First-principles data

In the lab, bulk MgAg (Pm-3m) shows a band gap of 0 eV (metallic, no gap). Calculations on a (110)-oriented B2 MgAg surface (Pm-3m, no. 221) (11.6 Å thick film) with PBEsol+D3 yield a computed energy band gap of 0.0 eV.

With WC, we obtain for W2MoGeSi5 (Cm, no. 8) a computed energy band gap of 0.0 eV.

With HSEsol, we obtain for a (110)-oriented CdSiBi2 surface (I-42d, no. 122) (4.6 Å thick film) a CBM depth below vacuum of 4.1 eV.

Calculations on a Zn-on-Si substitution in Ba3Al3SiGe2 (R32, no. 155) (1/4 substitution) with DFT (PBE) yield an energy of substitution of 0.4 eV.

With DFT-LDA, we obtain for a slab cut parallel to the (100) plane of MnP (thickness of about 8 Å, with substitution of the outermost P by As) (remark: doubtful) a work function Φ of 4.9 eV.

With DFT-LDA, we obtain for the (0001) surface of beta-Si3N4 (P63/m) (5.8 Å film) an ionisation energy of 6.4 eV.

Calculations on Pd4SiGe3 (Pm, no. 6) with DFT (PBEsol) yield a density of electronic states g(E) within roughly 0.4 eV on either side of the Fermi level of 0.276 states/eV per atom and a ΔE_mix vs. Pnma PdSi and Pnma PdGe of 3.920 meV per atom.

With DFT (PBE), we obtain for a (110)-oriented NaC surface (I4_1/acd, no. 142) (4.8 Å thick film) a mean nearest-neighbour distance of 1.883 Å, an extent of the slab's atomic coordinates along the surface normal of 3.264 Å and a minimum nearest-neighbour distance of 1.262 Å.

Calculations on Ga3AlAsSb3 (P3m1, no. 156) with r2SCAN+D3(BJ) yield a density of electronic states g(E) within roughly 0.4 eV on either side of the Fermi level of 0.032 states/eV per atom.

Calculations on WC-type NbN with r2SCAN+SOC yield a density of electronic states g(E) within roughly 0.2 eV on either side of the Fermi level of 0.087 states/eV per atom.

Calculations on Sn3SeS5 (R3, no. 146) with PET-OMat-S (machine-learned potential) (remark: doubtful: it includes the strain energy of another functional's geometry) yield a ΔE_mix vs. P-3m1 SnS2 and P-3m1 SnSe2 of 3.774 meV per atom.

Calculations on a (010)-oriented Sr3P4 surface (Fdd2, no. 43) (8.6 Å thick film) with DFT (PBEsol) yield a surface formation energy of 0.6 J m-2.

Calculations on Au3In3Sb2 (Pmm2, no. 25) with PET-OMAD-S (machine-learned potential) yield a V/N of 25 Å^3/atom.

With rev-vdW-DF2, we obtain for MoVS2Se2 (P3m1, no. 156) a density of electronic states g(E) within roughly 0.4 eV on either side of the Fermi level of 0.322 states/eV per atom, a spin polarization near the Fermi level of -16.95 % and a maximum local spin moment of 0.710 μ_B.

With PBEsol+D3, we obtain for a Sb-on-Si substitution in GeSiO4 (Cmmm, no. 65) (+1% (001) epitaxial strain ({001} in tetragonal indexing), dopant fraction 1/4) a computed largest Eg near the Fermi energy of 1.765 eV and a computed gap between the highest occupied and lowest unoccupied levels of 0.000 eV.

With rev-vdW-DF2, we obtain for a (100)-oriented BaClBr surface (P4/nmm, no. 129) (9.9 Å thick film) a CBM depth below vacuum of 2.4 eV.